Simulation summary

1. CeNdO2Cl2 (P4mm): r²SCAN+U nearest neighbours (Ce–O) 2.35 Å, nearest neighbours (Nd–O) 2.36 Å, nearest neighbours (Nd–Cl) 3.09 Å, nearest neighbours (Ce–Cl) 3.16 Å
2. Li2W2O7 (lithium ditungstate) (P-1): r2SCAN mean Bader charge (Li) 0.91 e, mean Bader charge (W) 3.08 e, mean Bader charge (O) -1.14 e
3. Ga3Ca4Ge (Pmm2): r2SCAN interband ε2 (0.5 eV) 16, interband ε2 (0.75 eV) 11, interband ε2 (1 eV) 14, interband ε2 (1.25 eV) 17, interband ε2 (1.5 eV) 17, interband ε2 (2 eV) 18
4. PuInTl2Br8 (P2/m): r²SCAN+rVV10 nearest neighbours (In–Br) 2.57 Å, nearest neighbours (Pu–Br) 2.83 Å, nearest neighbours (Tl–Br) 3.19 Å